Simulation summary

SnCa2Te3 (space group Immm); r2SCAN+rVV10; c_v at 298 K 0.250 kJ/(kg K)
CuZn2AlS4 (space group I-42m); r2SCAN (remark: signs depend on the cell's orientation); electronic part of the linear electro-optic coefficient r41 0.30 pm/V; electronic part of the linear electro-optic coefficient r63 0.30 pm/V
GaInAsP (space group R3m), hole-type charge carriers; HSE06 + spin-orbit coupling; thermoelectric power at 300 K and a carrier density of 1e+18 cm⁻³ 345 μV K⁻¹; thermoelectric power at 300 K and a carrier density of 1e+19 cm⁻³ 175 μV K⁻¹; thermoelectric power at 300 K and a carrier density of 1e+20 cm⁻³ 84 μV K⁻¹; thermoelectric power at 300 K and a carrier density of 1e+21 cm⁻³ 28 μV K⁻¹
dehydroxylated pyrophyllite (Al2Si4O11) (space group P-1), CB electrons; HSE06 + spin-orbit coupling; (PF/τ)_max (300 K) 2.9 ×10¹⁰ W/(m K² s); (PF/τ)_max (600 K) 8.3 ×10¹⁰ W/(m K² s); (PF/τ)_max (900 K) 15 ×10¹⁰ W/(m K² s)
HgPdLa (space group P-62m); r2SCAN; resistivity ρ at 300 K 50.0 μΩ·cm
Sc2SrS4 (space group Pnma); r2SCAN; thermal pressure coefficient along the a axis at 300 K 2.5 MPa/K; ∂P_b/∂T at constant strain at 300 K 2.5 MPa/K; thermal pressure slope ∂P_th/∂T along c at 300 K 2.4 MPa/K
NiAs-type CrSb (space group P63/mmc); r2SCAN; lattice vibrational free energy at 50 K 30 meV atom⁻¹; lattice vibrational free energy at 100 K 26 meV atom⁻¹; lattice vibrational free energy at 200 K 7 meV atom⁻¹; lattice vibrational free energy at 298 K -23 meV atom⁻¹; lattice vibrational free energy at 600 K -159 meV atom⁻¹; lattice vibrational free energy at 1000 K -398 meV atom⁻¹
VCa6N5 (space group P63/mcm); r2SCAN; rms atomic displacement of calcium per Cartesian direction at 0 K 0.050 angstrom; rms atomic displacement of vanadium per Cartesian direction at 0 K 0.041 angstrom; rms atomic displacement of nitrogen per Cartesian direction at 0 K 0.064 angstrom